{"compound": "tetragonal Hf₄Zr₆Rh₉AuPb₂Bi₈", "space_group": "P4̄", "system": "temperature: 900, bands: hse06, carriers: electrons, doping: 19", "method": "phonons at Γ and the response to a field (r2SCAN)", "static dielectric constant ε_s (AMSET input)": 25.2, "effective energy of the polar optical phonons [meV]": 26}
{"compound": "monoclinic Ag₂ZnGeTe₄", "space_group": "Pc", "system": "temperature: 900, bands: hse06, carriers: holes, doping: 19", "method": "phonons at Γ and the response to a field (r2SCAN+rVV10)", "static dielectric constant ε_s (AMSET input)": 12.2, "effective energy of the polar optical phonons [meV]": 19}
{"compound": "tetragonal Sr₄PtAs₂", "space_group": "I4̄2d", "system": "temperature: 900, bands: hse06, carriers: electrons, doping: 19", "method": "phonons at Γ and the response to a field (r2SCAN+rVV10)", "static dielectric constant ε_s (AMSET input)": 22.8, "effective energy of the polar optical phonons [meV]": 18}
{"compound": "rhombohedral MgAs₂Te₂Se₂", "space_group": "R3̄m", "system": "temperature: 300, bands: hse06, carriers: electrons, doping: 19", "method": "phonons at Γ and the response to a field (r2SCAN+rVV10)", "static dielectric constant ε_s (AMSET input)": 87.9, "effective energy of the polar optical phonons [meV]": 23}